{"compound": "Ti2TaVGe2", "space_group": "No. 115", "method": "r2SCAN meta-GGA", "crystal density [g cm⁻³]": 8.203, "mean nearest-neighbour distance [Å]": 2.608, "unit-cell parameter a [Å]": 3.661, "c-axis lattice parameter [Å]": 7.142, "⟨d_NN⟩ (Ta site, 8-fold coordination) [Å]": 2.631}